r²SCAN + SOC gives CB electrons in monoclinic BaAgAuSiTe$_{4}$ [C2] (remark: The undoped crystal's own electrons and holes change the coefficient by 10 μV/K or more up to 10¹⁸ per cm³ at 300 K, up to 10¹⁹ at 600 K and up to 10²⁰ at 900 K, and the second set's often at heavier doping and lower temperature too. Those values, of which some even have their sign reversed, hang on the gap, and on giving electrons and holes the same relaxation time. r2SCAN usually makes a gap too narrow. HSE06 gives these bands a gap of 0.44 eV) a Seebeck coefficient at 600 K (doping 1e+18 per cm³) of -26 μV/K, a Seebeck coefficient at 600 K (doping 1e+19 per cm³) of -233 μV/K, a Seebeck coefficient at 600 K (doping 1e+20 per cm³) of -140 μV/K and a Seebeck coefficient at 600 K (doping 1e+21 per cm³) of -55 μV/K.
r²SCAN + SOC gives holes in BeAlSiO4(OH) [P21/c] a Seebeck coefficient at 600 K (doping 1e+18 per cm³) of 786 μV/K, a Seebeck coefficient at 600 K (doping 1e+19 per cm³) of 588 μV/K, a Seebeck coefficient at 600 K (doping 1e+20 per cm³) of 389 μV/K and a Seebeck coefficient at 600 K (doping 1e+21 per cm³) of 190 μV/K.
r²SCAN + SOC gives CB electrons in weberite-type Ag$_{2}$MgInF$_{7}$ a Seebeck coefficient at 600 K (doping 1e+18 per cm³) of -500 μV/K, a Seebeck coefficient at 600 K (doping 1e+19 per cm³) of -304 μV/K and a Seebeck coefficient at 600 K (doping 1e+20 per cm³) of -128 μV/K.
HSE06 + SOC predicts that CB electrons in tetragonal ZnIn$_{2}$Te$_{4}$ (zinc indium telluride) [P$\bar{4}$2m] has a Seebeck coefficient at 600 K (doping 1e+18 per cm³) of -498 μV/K, a Seebeck coefficient at 600 K (doping 1e+19 per cm³) of -305 μV/K and a Seebeck coefficient at 600 K (doping 1e+20 per cm³) of -136 μV/K.
HSE06 + SOC gives CB electrons in tetragonal LaAg$_{5}$F$_{8}$ [I$\bar{4}$m2] a Seebeck coefficient at 600 K (doping 1e+18 per cm³) of -506 μV/K, a Seebeck coefficient at 600 K (doping 1e+19 per cm³) of -310 μV/K and a Seebeck coefficient at 600 K (doping 1e+20 per cm³) of -133 μV/K.
r²SCAN + SOC gives holes in orthorhombic ZnTa$_{2}$O$_{6}$ (zinc tantalate) [Pbcn] a Seebeck coefficient at 600 K (doping 1e+18 per cm³) of 755 μV/K, a Seebeck coefficient at 600 K (doping 1e+19 per cm³) of 557 μV/K, a Seebeck coefficient at 600 K (doping 1e+20 per cm³) of 360 μV/K and a Seebeck coefficient at 600 K (doping 1e+21 per cm³) of 173 μV/K.
r²SCAN + SOC predicts that holes in Ba3ZnON2 [P4/mmm] (remark: The undoped crystal's own electrons and holes change the coefficient by 10 μV/K or more up to 10¹⁸ per cm³ at 600 K and up to 10¹⁹ at 900 K, and the second set's often at heavier doping and lower temperature too. Those values, of which some even have their sign reversed, hang on the gap, and on giving electrons and holes the same relaxation time. r2SCAN usually makes a gap too narrow. HSE06 gives these bands a gap of 1.21 eV) has a Seebeck coefficient at 600 K (doping 1e+18 per cm³) of 490 μV/K, a Seebeck coefficient at 600 K (doping 1e+19 per cm³) of 504 μV/K, a Seebeck coefficient at 600 K (doping 1e+20 per cm³) of 318 μV/K and a Seebeck coefficient at 600 K (doping 1e+21 per cm³) of 161 μV/K.
HSE06 + SOC predicts that holes in cubic ZnRh$_{2}$Se$_{4}$ [Fd$\bar{3}$m] has a Seebeck coefficient at 600 K (doping 1e+18 per cm³) of 762 μV/K, a Seebeck coefficient at 600 K (doping 1e+19 per cm³) of 564 μV/K, a Seebeck coefficient at 600 K (doping 1e+20 per cm³) of 365 μV/K and a Seebeck coefficient at 600 K (doping 1e+21 per cm³) of 161 μV/K.